Q: What does PET-MAD-S 1.6 (machine-learned potential) give for hexagonal Sc6IrAs2 (scandium iridium arsenide) [P-62m, #189]?
A: The lowest ω_opt(Γ) (< 0 if imaginary) is 61.59 1/cm.

Q: What does DFT (PBEsol) give for a (100) slab of YZrGe (yttrium zirconium germanide) (about 8 Å thick (on the ordered crystal's own axes))?
A: The a is 4.133 Å, the unit-cell parameter b is 7.856 Å, the avg. NN distance r_NN is 2.841 Å and the distance between the outermost atomic planes is 6.234 Å.